Simulation summary

carbon (C) [No. 227], O(C)-O(C), charge +1, spin 1/2, about Cs symmetry, nucleus: C with 3 C at 1.47 to 1.49 Å, with the most spin
functional: DD-PBE0 on HSE06 geometries
isotropic ¹³C hyperfine coupling a: 160 MHz
axial ¹³C hyperfine coupling b (A∥ = a + 2b): 75.2 MHz
net spin on the atom (in its Voronoi cell): 0.633 electrons

In2O3 in the amorphous state, In atom (with a share of the trapped electrons; neighbours O at 2.22, 2.23, 2.23 and 2.33 Å; nearest metal In at 3.33 Å; 3.0 Å from the defect) at interstitial H (charge -1; as a hydroxyl; nearest metals In at 2.5 Å, In at 2.6 Å, In at 2.8 Å, In at 2.9 Å and In at 3.0 Å)
functional: DFT-r2SCAN
remark: such values missed their lab check, which had only other elements; a learned potential made the glass; it may ionize in a larger cell; metals trap two of the electrons, and in HSE06 such forms are almost never as stable as charge +1; includes a lasting rearrangement of the glass
quadrupole coupling C_Q of ¹¹⁵In: 155 MHz
field-gradient asymmetry η: 0.38

dissociation of adsorbed Ir(CH2CHCH2)(CO)3 into adsorbed Ir(CH2CCH2)(CO)3 and H on CH2CHCH2-precovered Ir(111) (3.1 CH2CHCH2 per nm²), cell cross-section 1.61 nm^2
functional: RPBE//rev-vdW-DF2
remark: a bond is so stretched that an adsorbate may be little more than its pieces; a ligand is bound by another atom than usual; the barrier may be far too high, as the path may not begin at the reactant's lowest pose; the reactant is unbound in this method, so this means little
activation barrier from the adsorbed reactant: 0.60 eV

wurtzite gallium nitride, Fe(Ga)-P(N), lowest-energy structure taken separately for each charge
functional: DFT-HSE06
remark: not checked against measurements
change in formation energy at a hydrostatic volume change of -1.5% (charge -1, Fermi level at the valence band top): 302 meV
change in formation energy at a hydrostatic volume change of +1.5% (charge -1, Fermi level at the valence band top): -296 meV
change in formation energy at -2% biaxial strain in the (001) plane (charge -1, Fermi level at the valence band top): 578 meV
change in formation energy at +2% biaxial strain in the (001) plane (charge -1, Fermi level at the valence band top): -731 meV
change in formation energy at -1% strain under uniaxial stress along [100] in the most favourable orientation (charge -1, Fermi level at the valence band top): 55 meV
change in formation energy at +1% strain under uniaxial stress along [100] in the most favourable orientation (charge -1, Fermi level at the valence band top): -145 meV

alpha-Ga2O3 [R-3c], Mg on Ga's site, charge +1, no free-carrier scattering, averaged over directions
functional: PBEsol (partly with r²SCAN force constants) + T-matrix and Boltzmann transport
remark: the same calculation in r2SCAN missed its lab check on dopants that give free carriers; the defect's scattering is probably a little low
threshold defect concentration (lowering the lattice thermal conductivity at 300 K by 10%): 6.6e+19 cm⁻³
threshold defect concentration (lowering the lattice thermal conductivity at 300 K by 50%): 9.9e+20 cm⁻³

interstitial H in the HfSiO4/Si(001) interface region, 0.2 Å into the amorphous HfSiO4 from interface 1, the upper (001) face of Si against HfSiO4, bonded to 1 Hf + 1 Si at charge +1, bonded to 1 Si at charge -1, Fermi level at the VBM of Si, against H2 molecules
functional: HISS
remark: one site in one model; its rebonding leaves an atom further out short of a bond; not checked against measurements
formation energy (charge 0): 1.09 eV

interstitial O atom in the vicinity of the a-Al2O3/a-InGaZn4O7 interface, 6.4 Å deep into amorphous InGaZn4O7 (interface 2), Q = 0 bonded to 3 In, Q = -2 bonded to 3 In, Fermi level at the valence band maximum of the amorphous InGaZn4O7, with respect to O2 molecules
functional: DFT-HSE06
remark: one site in one model; its depth differs with its charge; not checked against measurements
formation energy (charge -1): 3.09 eV

surface-fluorinated monoclinic HfO2(-111) (F coverage: 18.3 atoms/nm²), reaction Hf* + 4 F* + H2O(g) → Hf vacancy + HfF3(OH)(g) + HF(g) at a top Hf atom (originally bonded to 6 F; already out on the surface, 6.3 Å from its lattice site), reconstructed surface, 1.31 nm² cell
functional: rev-vdW-DF2//r²SCAN+rVV10
remark: r2SCAN+rVV10 missed its lab check on which materials etch; the surface has many rebuilt forms, and lower ones may exist; the surface is metastable, as it has a lower form
overall reaction energy per atom removed: 2.49 eV